| formula | case | method | remark | result |
|---|---|---|---|---|
| β-Ga2O3 (C2/m) with Te on 4.17% of the Ga sites (1.6×10²¹ cm⁻³) | periodic array of neutral dopants, site beside 6 O, at the undoped r2SCAN lattice, site symmetry m, no spin-orbit coupling | LAK on r2SCAN geometries | not checked against measurements; another form is close in energy, and other methods may prefer it; the conduction band edge is ill-defined | spin-down (minority) shift on doping of the lowest branch of the split conduction band edge -2.110 eV; minority-spin spectral weight of the lowest CBM sublevel 23 %; energy shift on doping of the second-lowest component of the split conduction band minimum in the minority-spin channel 0.392 eV; share of the conduction-band-edge spectral weight in its second-lowest split component (minority spin) 74 % |
| MgZnO2, Pmc2₁ phase, with 6.25% of Zn replaced by W (1.3 × 10^21 cm^-3) | ordered alloy, periodic array of neutral dopants, at the undoped r2SCAN lattice, site symmetry 1, no spin-orbit coupling | LAK on r2SCAN geometries | not checked against measurements; another form is close in energy, and other methods may prefer it; the conduction band edge is ill-defined | spin-down (minority) shift on doping of the lowest branch of the split conduction band edge -0.902 eV; minority-spin spectral weight of the lowest CBM sublevel 40 %; energy shift on doping of the second-lowest component of the split conduction band minimum in the minority-spin channel 0.508 eV; share of the conduction-band-edge spectral weight in its second-lowest split component (minority spin) 54 % |
| MgZnO2, Pmc2₁ phase, with 12.5% of Mg replaced by Sn (2.6 × 10^21 cm^-3) | neutral dopants arranged periodically in an ordered alloy, fixed undoped r2SCAN cell, without spin-orbit interaction | HSE06 on r2SCAN geometries | not checked against measurements; the host is distorted throughout the cell; the conduction band edge is ill-defined | shift of the lowest split CBM level upon doping -2.462 eV; spectral weight carried by the lowest level arising from the conduction-band-edge splitting 38 %; E(2nd-lowest split CBM level, doped) − E_CBM(undoped) 0.990 eV; CB-edge spectral weight in the 2nd-lowest split level 57 % |
| heavily germanium-doped GaP (F-43m, 1.5×10²¹ dopant atoms/cm³ on 6.25% of the gallium sites) | non-SOC calculation, ordered array of neutral impurities, host at its undoped r2SCAN lattice constants | TASK on r2SCAN geometries | not checked against measurements; its carriers are neither clearly free nor bound; the conduction band edge is ill-defined | lowest majority-spin CBM sublevel shift (doped minus undoped) -0.353 eV; spectral weight of the lowest CBM-derived majority-spin level 49 %; energy change from undoped to doped crystal for the second-lowest majority-spin sublevel of the conduction band minimum 0.061 eV; majority-spin spectral weight of the second-lowest split conduction-band-edge level 49 % |
| Sn-doped 2H-WS2 (P63/mmc) with 4.17% of W sites substituted (7.7×10²⁰ cm⁻³) | periodically doped bulk layered solid, neutral dopants, cell held at the pristine r2SCAN+rVV10 size and shape, no spin-orbit interaction | HSE06 on r2SCAN+rVV10 geometries | not checked against measurements; its carriers are neither clearly free nor bound | shift of the lowest split CBM level upon doping -0.240 eV; spectral weight carried by the lowest level arising from the conduction-band-edge splitting 10 %; E(2nd-lowest split CBM level, doped) − E_CBM(undoped) -0.142 eV; CB-edge spectral weight in the 2nd-lowest split level 16 %; ΔE on doping (3rd-lowest sublevel of the split CB edge) 0.004 eV; spectral weight of level 3 (third-lowest in energy) of the split conduction band edge 34 % |
| Fe-doped 2H-WSe2 (P63/mmc) with 4.17% of W sites substituted (6.7×10²⁰ cm⁻³) | bulk layered structure, periodic neutral dopants, host r2SCAN+rVV10 lattice, Wyckoff site symmetry -6m2, SOC off | r2SCAN on r2SCAN+rVV10 geometries | not checked against measurements; another form is close in energy, and other methods may prefer it | lowest majority-spin CBM sublevel shift (doped minus undoped) 0.056 eV; spectral weight of the lowest CBM-derived majority-spin level 67 %; energy change from undoped to doped crystal for the second-lowest majority-spin sublevel of the conduction band minimum 0.282 eV; majority-spin spectral weight of the second-lowest split conduction-band-edge level 17 % |
| MgZnO2 (Pmc21) with Zr on 12.5% of the Mg sites (2.6×10²¹ cm⁻³) | ordered alloy, periodic array of neutral dopants, at the undoped r2SCAN lattice, site symmetry m, no spin-orbit coupling | r2SCAN meta-GGA | not checked against measurements; the host is distorted throughout the cell; another form is close in energy, and other methods may prefer it; the conduction band edge is ill-defined | shift of the lowest split CBM level upon doping -0.575 eV; spectral weight carried by the lowest level arising from the conduction-band-edge splitting 76 %; E(2nd-lowest split CBM level, doped) − E_CBM(undoped) 1.451 eV; CB-edge spectral weight in the 2nd-lowest split level 17 % |